With r2SCAN, we obtain for the (11-1) facet of Mg7Pd2Ga2 in C2/m an E_surf of 0.90 J/m2.
With r2SCAN, we obtain for Pd2F5 in P-1 a theoretical density of 5.49 g cm⁻³, a decomposition energy (negative if stable) of 40 meV per atom and an energy of cohesion of 3.21 eV per atom.
Calculations on Ti3Sn7O20 in Cmmm with r2SCAN yield an ε_elec from r2SCAN of 4.79.
Calculations on Mn2GeO4 (manganese orthogermanate) in Imma with r2SCAN yield a theoretical density of 5.16 g cm⁻³, a decomposition energy (negative if stable) of 8 meV per atom and an energy of cohesion of 5.01 eV per atom. In experiments on it, the density is 5.13 g/cm³ (β, modified spinel, X-ray density, quenched from high pressure, X-ray diffraction).
Calculations on carlinite (thallous sulfide) with r2SCAN+rVV10 yield a formation energy of -0.42 eV per atom. In the lab, Tl2S (R-3) shows a formation enthalpy of -97.1 kJ/mol (298 K).
Calculations on Ba3Co2O7 in Ccce with r2SCAN yield a theoretical density of 6.35 g cm⁻³, a decomposition energy (negative if stable) of 103 meV per atom and an energy of cohesion of 5.04 eV per atom.
With r2SCAN, we obtain for Ca3ZnAl4O10 in Pca2_1 a V/N of 12.7 Å3/atom.
With r2SCAN, we obtain for ErZnGe in P6_3/mmc (remark: 4f moments left out) a net magnetic moment μ of 0.00 μB per atom.
With r2SCAN, we obtain for Al2GeO4(OH)2 in Pna21 a V/N of 8.5 Å3/atom.
Calculations on Sr15Cu8ZnIr8O48 in P1 with r2SCAN+U yield a formation energy of -1.83 eV per atom.
Calculations on NbSi in Cmcm with r2SCAN yield a formation energy of -0.61 eV per atom.
With r2SCAN, we obtain for the (401) facet of Lu4Ni2PbGe4 in C2/m (no spin) (remark: perhaps lowered by a distortion) an E_surf of 1.15 J/m2.